{"formula": "monoclinic hafnium oxide", "sg": "P2₁/c, No. 14", "case": "oxygen divacancy, charge +1, spin 1/2, on the O site with 4 Hf at a mean 2.20 Å and the O site with 3 Hf at a mean 2.08 Å, about C1 symmetry, nucleus: O with 3 Hf at 2.05 to 2.10 Å, 3.64 Å from the atom with the most spin", "xc": "r²SCAN on HSE06 geometries", "remark": "in a test radical the isotropic part was over 25% off the all-electron value", "isotropic part of the ¹⁷O hyperfine tensor [MHz]": -8.97, "anisotropic part b of the ¹⁷O hyperfine interaction (A∥ = a_iso + 2b) [MHz]": -2.78}
{"formula": "α-quartz silica", "sg": "P3₂21, No. 154", "case": "magnesium substitutional on silicon paired with a nitrogen substitutional on oxygen, charge -1, spin 1, about C1 symmetry, nucleus: O with 1 Si at 1.56 Å and 1 Mg at 1.86 Å, 2.85 Å from the atom with the most spin", "xc": "DFT-HSE06", "isotropic part of the ¹⁷O hyperfine tensor [MHz]": -7.99, "anisotropic part b of the ¹⁷O hyperfine interaction (A∥ = a_iso + 2b) [MHz]": -3.38, "¹⁷O quadrupolar coupling constant CQ [MHz]": -2.48, "nuclear quadrupole coupling asymmetry η": 0.14, "spin density integrated over the atom's Voronoi cell [electrons]": 0.038, "PAW-sphere s spin population of the atom [electrons]": 0.002}